First-principles data

Q: What does DFT-PBEsol give for Ge1 Hf1 O8 Sn2 in #71?
A: The vt (polycrystal) is 3.556 km/s and the θD from elastic constants is 522.3 K.

Q: What does optB88-vdW give for Hf3Al4B2 in R32?
A: The vt (polycrystal) is 3.063 km/s and the θD from elastic constants is 408.1 K.